First-principles data

Q: What does r2SCAN give for La$_4$AgZn$_2$Al in C2/m?
A: The average distance from Ag to its 8 nearest neighbors is 3.282 Å.